Y replacing La (Y_{La}) (site 2 of 2) in cubic La2O3 (on 1 of 16 sublattice sites) was studied in PBEsol, where its ΔE_sub equals -0.27 eV.
Within PBE+D3(BJ), Bi replacing Mo (Bi_{Mo}) (next to 6 Te) in MoSeTe (space group P-6m2) (on 1 of 8 sublattice sites) is found to have a ΔE_sub of 3.93 eV.
Within MACE-MPA-0 (machine-learned potential), Ga replacing Si (Ga_{Si}) in β-NaFeO2-type MgSiN2 (on 1 of 8 sublattice sites) is found to have a ΔE_sub of 3.15 eV.
Hg substituting for Li (site 2 of 2) in Li2TaNbO6 (space group R3) (1 in 8) was studied in PBE, where its ΔE_sub equals 5.89 eV.
P replacing Te (P_{Te}) in Te2S (space group C2) (on 1 of 16 sublattice sites) was studied in PBE+D3(BJ) (remark: doubtful: it includes the strain energy of another functional's geometry), where its ΔE_sub equals 0.44 eV.
Within MACE-MPA-0 (machine-learned potential), Ni replacing Pd (Ni_{Pd}) in C15 CaPd2 (on 1 of 16 sublattice sites) is found to have a ΔE_sub of 0.63 eV.
As replacing Se (As_{Se}) (next to 3 W) in WMo3Se2Te6 (space group P3m1) (on 1 of 6 sublattice sites) was studied in rev-vdW-DF2, where its ΔE_sub equals 1.23 eV.
C substituting for N (site 2 of 4) in Si2GeN4 (space group P21/m) (1 in 16) was studied in PBE, where its ΔE_sub equals 3.31 eV.
Within PET-OMAD-S (machine-learned potential), Sb substituting for Sn (next to 6 As) in Sn4As3P (space group Pm-3m) (1 in 16) is found to have a ΔE_sub of 0.29 eV.
W replacing Nb (W_{Nb}) in rhombohedral KNbO3 (on 1 of 7 sublattice sites) was studied in PBEsol, where its ΔE_sub equals 1.94 eV.
Bi replacing Te (Bi_{Te}) (site 3 of 4) in WMoSe2Te2 (space group P3m1) (on 1 of 12 sublattice sites) was studied in PBE (remark: doubtful: it includes the strain energy of another functional's geometry), where its ΔE_sub equals 1.58 eV.
Within r2SCAN, S replacing N (S_{N}) (next to 1 Ge and 2 Si) in Ge3Si3N8 (space group P-6) (on 1 of 24 sublattice sites) is found to have a ΔE_sub of 4.60 eV.
Within LAK, Mn replacing Cu (Mn_{Cu}) (site 1 of 2) in famatinite-type Cu3AsSe4 (on 1 of 12 sublattice sites) (remark: doubtful: it includes the strain energy of another functional's geometry) is found to have a ΔE_sub of -0.50 eV.
Zn replacing Ga (Zn_{Ga}) in GaAlAsSb (space group Pmm2) (on 1 of 8 sublattice sites) was studied in PBE (remark: doubtful), where its ΔE_sub equals 0.46 eV.
Tl substituting for Sn (site 1 of 3) in Sn3Ge5 (space group P3m1) (1 in 12) was studied in PET-OMAD-S+D3(BJ) (machine-learned potential), where its ΔE_sub equals 0.93 eV.
Within PBEsol, Si replacing As (Si_{As}) in B6As (space group R-3m) (on 1 of 4 sublattice sites) is found to have a ΔE_sub of 1.58 eV.
Within AM05, As replacing Si (As_{Si}) in SiGe7 (space group P3m1) (on 1 of 4 sublattice sites) (remark: doubtful: it includes the strain energy of another functional's geometry) is found to have a ΔE_sub of 0.27 eV.
Within SevenNet-l3i5 (machine-learned potential), S replacing Se (S_{Se}) in cubic PdSe2 (on 1 of 16 sublattice sites) is found to have a ΔE_sub of 0.17 eV.
Within PBE, As substituting for C (next to 1 Si and 3 Ti) in TiSiC2 (space group P63mc) (1 in 16) is found to have a ΔE_sub of 2.45 eV.
Within PET-MAD-S 1.6 (machine-learned potential), Ge substituting for In (site 2 of 4) in ScIn4GaN6 (space group P3m1) (1 in 12) is found to have a ΔE_sub of -0.83 eV.
Ge substituting for As (next to 2 Al and 2 Ga) in Ga2AlAs3 (space group Imm2) (1 in 15) was studied in revPBE+D3(BJ) (remark: doubtful: it includes the strain energy of another functional's geometry), where its ΔE_sub equals 1.47 eV.
Within PBEsol, Ir replacing Rh (Ir_{Rh}) in LiRhF6 (space group R-3) (on 1 of 4 sublattice sites) (remark: doubtful: it includes the strain energy of another functional's geometry) is found to have a ΔE_sub of -0.73 eV.
Al replacing Ge (Al_{Ge}) (site 5 of 9) in Ge3Si (space group P3m1) (on 1 of 27 sublattice sites) was studied in PBEsol, where its ΔE_sub equals 0.42 eV.
P replacing S (P_{S}) in SnGe2SSe2 (space group P3m1) (on 1 of 4 sublattice sites) was studied in PBEsol, where its ΔE_sub equals 0.89 eV.